1. gaseous VS, name: vanadium monosulfide: B2GP-PLYP-D3(BJ)//ωB97X-D3(BJ) (remark: not checked against measurements) vertical IE 7.65 eV, adiabatic ionization energy 7.56 eV, vertical electron affinity EA_v 1.15 eV
2. a-InGaZnO4 model prepared by cooling at 270 K/ps, Ga atom (bonded to 5 O; 3.56 Å from the defect) at an O vacancy holding one H (charge +1; as H on metal; the missing O was bonded to 2 In and 2 Zn; nearest metals Zn at 1.7 Å, Zn at 2.0 Å, In at 2.1 Å, In at 3.0 Å and In at 3.5 Å): LAK on r2SCAN geometries (remark: such values missed their lab check; a learned potential made the glass) ⁷¹Ga quadrupole coupling constant (C_Q) 22.7 MHz
3. second transition state in the aqueous cleavage of the Si-O bond of SiH(OH)2-OSiH3 (a cluster model of hydrogen silsesquioxane) by F⁻, 3 further explicit waters, etchant at 1 mol/L, associative path; at this point: Si-O breaks: ωB97M-V/SMD//B3LYP-D4 Wiberg bond index of the Si–O bond to the leaving group 0.17, IAO net charge q(Si) of the central atom 1.72 e, charge of the departing O atom in the intrinsic atomic orbital basis -1.04 e
4. Ti3O [P-31c]: optB88-vdW//rev-vdW-DF2 (remark: not checked against measurements) heat of formation at 298 K from solid titanium and O2 gas at 1 bar, with harmonic phonons -1.519 eV/atom
5. neutral Ne atom interacting with a neutral Cu atom in vacuum, head-on approach along the lowest potential curve found, at the stated c.m. energy: scalar-relativistic r2SCAN (remark: not checked against measurements) distance of closest approach at 1 eV 1.775 angstrom, distance of closest approach at 3 eV 1.526 angstrom, distance of closest approach at 10 eV 1.282 angstrom, distance of closest approach at 30 eV 1.070 angstrom, distance of closest approach at 100 eV 0.833 angstrom, distance of closest approach at 300 eV 0.609 angstrom
6. HI on amorphous HfO2 with 6.7 OH/nm², molecular adsorption, coverage 0.84 nm⁻²: r2SCAN+rVV10 (remark: one small patch, and a learned potential made the glass; at best metastable, as a reacted form is lower in r2SCAN+rVV10) Q_Bader(adsorbate), net 0.02 e, vacuum level shift upon adsorption -0.06 eV
7. the gas-phase reaction InBr3 + H2O → InBr2(OH) + HBr: ωB97M(2)//PBE0-D3(BJ) (remark: not checked against measurements) reaction enthalpy change, ΔH_rxn (298 K) 97.8 kJ mol⁻¹
8. the aqueous cleavage of the B-O bond of BF2-OSi(OH)3 (a cluster model of borosilicate glass) by H3PO4, 3 further explicit waters, etchant at 1 mol/L, associative path: B3LYP-D4/C-PCM (remark: this method missed its lab check; rough, as its top isn't a saddle) Gibbs free energy increase at 25 °C between the two points that define the ωB97M-V barrier 75.7 kJ mol⁻¹
9. surface decomposition of SiH2F2* to SiHF2* + H* on the Si termination of CoSi2(111): harmonic transition-state theory on rev-vdW-DF2 (remark: this method missed its lab check on barriers; the saddle is mainly another motion than the bond's breaking) base-10 logarithm of the forward reaction rate constant in s⁻¹ at 200 °C 8.2, base-10 logarithm of the forward reaction rate constant in s⁻¹ at 300 °C 8.8, base-10 logarithm of the forward reaction rate constant in s⁻¹ at 400 °C 9.3, log10 of the reverse reaction rate per site in s⁻¹ at unit coverages and 300 °C 1.4, log10 of the reaction probability per incident gas molecule at 300 °C -4.6
10. (101) face of alpha-cristobalite (SiO2) bearing 4.9 silicon-bonded CH3 groups per square nanometer, F atom (in F5W; bonded to W; one of 5 alike) of reacted WF6 (split into CH3F5W (with CH3 from the slab, with no bond to the surface) and F (on Si)), surface coverage 0.61 nm⁻²: HSE06 ΔSCF on r2SCAN+rVV10 geometries (remark: not checked against measurements; other products may be lower) F 1s binding energy shift relative to F bonded to W in gas-phase WF6 -2.15 eV
11. Nb3Si2 [P4/mbm], r2SCAN structure: DFT (PBEsol) average Fermi velocity 4.02 ×10⁵ m/s
12. amorphous In-Ga-Zn oxide (In:Ga:Zn = 2:1:2), In atom (bonded to 6 O at 2.07 to 2.51 Å), defect-free, quenched sample 2: r2SCAN with semicore states (remark: such values missed their lab check, which had only other elements; a learned potential made the glass) ¹¹⁵In nuclear quadrupole coupling constant (C_Q) -321 MHz